First-principles data

Calculations on ScFeNiSi2 (space group I-4m2) with r2SCAN meta-GGA yield a Curie–Weiss temperature of -100 K.

With r2SCAN+rVV10, we obtain for InP (100) (F-43m) covered by MgSiAs2 (001) (I-42d), coincidence cell 2 an ideal work of adhesion of 2.10 J/m^2 and an interface dipole of -0.05 eV.

With r2SCAN with spin–orbit coupling, we obtain for orthorhombic MnFeP (space group Pnma, no. 62) a magnetic anisotropy energy density of 0.13 MJ/m³, a magnetocrystalline anisotropy energy of 0.014 meV per magnetic atom, a μ₀H_a of 0.25 T, a magnetic hardness parameter √(K/(μ₀M_s²)) of 0.31 and a theoretical limit of the magnetic energy product (BH)_max of 217 kJ/m³.

Calculations on C22H18Cr2HgO10 (space group P-1) with r2SCAN+rVV10 yield a Hg quadrupolar coupling constant CQ (absolute value) of 559 MHz and a highest ν_NQR(Hg) of 280 MHz.